Computed values

4H-SiC, B(Si)–Be(Si) pair, 4H polytype, charge -1, on the Si site with 4 C at 1.89 to 1.90 Å, atom: B with 4 C at 1.61 to 1.96 Å, part of the defect by r2SCAN ΔSCF (remark: such values missed their lab check, which had only other elements) → core-level B 1s binding-energy shift (relative to B on Si's site at charge -1) 0.14 eV, initial-state part of the B 1s shift (relative to B on Si's site at charge -1) 0.09 eV, final-state (screening) part of the B 1s shift (relative to B on Si's site at charge -1) 0.05 eV
zinc-blende BN, vanadium-for-B substitution, charge +2, atom: B with 4 N at 1.53 to 1.59 Å, 2.6 Å from the defect by HSE06 ΔSCF on r2SCAN geometries (remark: such values missed their lab check, which had only other elements) → core-level B 1s binding-energy shift (relative to the perfect crystal) 1.58 eV